DFT results

formula & symmetry & system & lab value & functional & calculated VBM–CBM gap [eV] \\
\hline
YRu2B2C & I4/mmm & spin-restricted & YRu2B2C (LuNi2B2C type, I4/mmm): band gap 0 eV (a metal, no gap) & r2SCAN & 0.0 \\
Cs2RbLuF6 & R-3 & - & - & HSE06 & 8.2 \\
CaFe4As2 & Cmmm & - & - & r2SCAN & 0.0 \\
LiInSe2 & R-3m & - & LiInSe2 (Pna21): band gap 2.86 eV & GW (G₀W₀@r²SCAN) & 2.0 \\
KTl3F6 & R3 & - & - & HSE06 & 4.3 \\
LiPO3 & Cc & - & - & DD-r²SCANH & 10.8 \\
RbV2O5 & Cc & - & - & r2SCAN & 1.3 \\
ordered CaBr0.5Cl1.5 & P2_1/m & - & - & r²SCAN+rVV10 & 4.9 \\